{"formula": "orthorhombic Cu4 Nb1 Ru2 Ta1", "sg": "Pmm2", "xc": "r²SCAN-L", "electronic density of states near the Fermi level (within about 0.2 eV) [states/eV per atom]": 0.681}